neutral Ga atom interacting with a neutral Sn atom in vacuum, ΔE = E_pair − ΣE_atom, lowest electronic state identified / scalar-relativistic MP2 (remark: not checked against measurements) / interaction energy (2.4 Å apart) -1.951 eV
neutral Ga atom interacting with a neutral Bi atom in vacuum, ΔE = E_pair − ΣE_atom, lowest electronic state identified / scalar-relativistic ωB97M-V (remark: not checked against measurements; lacks spin-orbit coupling, which matters here) / interaction energy (1.8 Å apart) 5.271 eV / interaction energy (2 Å apart) 1.411 eV / interaction energy (2.2 Å apart) -0.419 eV / interaction energy (2.4 Å apart) -1.199 eV
neutral Se atom interacting with a neutral Rb atom in vacuum, ΔE = E_pair − ΣE_atom, lowest electronic state identified / scalar-relativistic r2SCAN (remark: not checked against measurements) / interaction energy (2.2 Å apart) -0.262 eV / interaction energy (2.4 Å apart) -1.546 eV
neutral Ne atom interacting with a neutral Te atom in vacuum, ΔE = E_pair − ΣE_atom, lowest electronic state identified / scalar-relativistic LDA (remark: not checked against measurements) / interaction energy (0.2 Å apart) 9371.8 eV / interaction energy (0.25 Å apart) 5768.0 eV / interaction energy (0.3 Å apart) 3813.4 eV / interaction energy (0.35 Å apart) 2657.7 eV / interaction energy (0.4 Å apart) 1898.2 eV / interaction energy (0.45 Å apart) 1370.6 eV
neutral Ca atom interacting with a neutral Au atom in vacuum, ΔE = E_pair − ΣE_atom, lowest electronic state identified / scalar-relativistic PBE0 (remark: not checked against measurements) / interaction energy (0.7 Å apart) 694.5 eV / interaction energy (0.8 Å apart) 409.7 eV / interaction energy (0.9 Å apart) 249.4 eV / interaction energy (1 Å apart) 156.4 eV / interaction energy (1.1 Å apart) 100.0 eV / interaction energy (1.2 Å apart) 64.51 eV
neutral Tc atom interacting with a neutral W atom in vacuum, ΔE = E_pair − ΣE_atom, lowest electronic state identified / scalar-relativistic r2SCAN (remark: not checked against measurements) / interaction energy (0.8 Å apart) 626.0 eV / interaction energy (0.9 Å apart) 366.4 eV / interaction energy (1 Å apart) 215.7 eV
neutral He atom interacting with a neutral Tl atom in vacuum, ΔE = E_pair − ΣE_atom, lowest electronic state identified / scalar-relativistic ωB97M-V (remark: not checked against measurements; lacks spin-orbit coupling, which matters here) / interaction energy (0.6 Å apart) 163.6 eV / interaction energy (0.7 Å apart) 100.1 eV / interaction energy (0.8 Å apart) 63.70 eV / interaction energy (0.9 Å apart) 41.45 eV / interaction energy (1 Å apart) 27.33 eV / interaction energy (1.1 Å apart) 18.24 eV
neutral Li atom interacting with a neutral In atom in vacuum, ΔE = E_pair − ΣE_atom, lowest electronic state identified / scalar-relativistic LDA (remark: not checked against measurements) / interaction energy (0.8 Å apart) 77.35 eV / interaction energy (0.9 Å apart) 49.04 eV / interaction energy (1 Å apart) 31.70 eV / interaction energy (1.1 Å apart) 20.96 eV / interaction energy (1.2 Å apart) 14.13 eV / interaction energy (1.3 Å apart) 9.657 eV
neutral Na atom interacting with a neutral Cr atom in vacuum, ΔE = E_pair − ΣE_atom, lowest electronic state identified / scalar-relativistic ωB97M-V (remark: not checked against measurements) / interaction energy (1 Å apart) 56.86 eV / interaction energy (1.1 Å apart) 37.16 eV / interaction energy (1.2 Å apart) 24.46 eV / interaction energy (1.3 Å apart) 15.96 eV / interaction energy (1.4 Å apart) 10.55 eV / interaction energy (1.5 Å apart) 7.061 eV
an isolated pair of neutral C and K atoms, lowest electronic state found, relative to the separate atoms / scalar-relativistic CCSD(T) (remark: not checked against measurements) / interaction energy (0.35 Å apart) 791.7 eV / interaction energy (0.4 Å apart) 570.7 eV / interaction energy (0.45 Å apart) 426.9 eV / interaction energy (0.5 Å apart) 329.4 eV / interaction energy (0.6 Å apart) 204.5 eV / interaction energy (0.7 Å apart) 123.9 eV
neutral B atom interacting with a neutral I atom in vacuum, ΔE = E_pair − ΣE_atom, lowest electronic state identified / scalar-relativistic ωB97M-V (remark: not checked against measurements) / interaction energy (0.5 Å apart) 601.0 eV / interaction energy (0.6 Å apart) 351.1 eV / interaction energy (0.7 Å apart) 213.3 eV / interaction energy (0.8 Å apart) 135.8 eV / interaction energy (0.9 Å apart) 89.80 eV / interaction energy (1 Å apart) 59.87 eV
neutral H atom interacting with a neutral Mg atom in vacuum, ΔE = E_pair − ΣE_atom, lowest electronic state identified / scalar-relativistic ωB97M-V (remark: not checked against measurements) / interaction energy (1.2 Å apart) 1.115 eV / interaction energy (1.3 Å apart) 0.078 eV / interaction energy (1.4 Å apart) -0.582 eV